Computed values

La2Rh2Ir3B4 [Fmmm] by DFT (r2SCAN) → 400–700 nm absorption cross section per volume of a sphere in water in the small-particle limit 14 μm²/μm³, 700–1350 nm absorption cross section per volume of a sphere in water in the small-particle limit 4.3 μm²/μm³
As2 S4 Sr1 [Cc, monoclinic] by r²SCAN+rVV10 shifted to the HSE06 gap → calculated onset–gap separation (E_onset − E_gap) 0.20 eV, direct absorption edge (α = 10 μm⁻¹) 2.94 eV, direct contribution to the absorption coefficient at 589 nm 0.00 per μm, ideal solar cell efficiency for a 0.5 μm thick absorber with direct absorption only 8.6 %
Ba1 Mg3 Ni1 [Pm-3m, cubic] by DFT (r2SCAN) → distance between the nearest magnesium and nickel atoms 2.53 Å, distance between the nearest barium and magnesium atoms 3.58 Å
As1 Fe1 Ni2 O6 [R3, rhombohedral] by r²SCAN+U → electron density-of-states effective mass 18 m₀, 300 K effective density of conduction-band states N_C 1.9e+21 per cm³, energy offset of the next same-spin conduction band 0.08 eV, effective mass of a hole (m*_h) 6.9 m₀, density-of-states mass m_d* for holes 13 m₀, effective density of states at the valence band edge at room temperature 1.2e+21 per cm³
Cu1 Ga1 Zr4 [P4/mcc, tetragonal] by DFT (r2SCAN) → net magnetization 0.15 μB/atom
NpAu2Si2 [I4/mmm], 237Np Mössbauer spectrum by DFT (r2SCAN) → Np Mössbauer shift δ (w.r.t. NpAl2) 27 mm/s
C12H18ClNO2 [P21] by r²SCAN+rVV10 → distance between the nearest hydrogen and nitrogen atoms 1.04 Å, distance between the nearest carbon and hydrogen atoms 1.08 Å, distance between the nearest carbon and oxygen atoms 1.21 Å, minimum C–C interatomic distance 1.39 Å, distance between the nearest hydrogen and chlorine atoms 2.09 Å
Ag4 F3 S1 [P2/c, monoclinic] by DFT (r2SCAN) → Fermi-level density of states 0.45 per eV per atom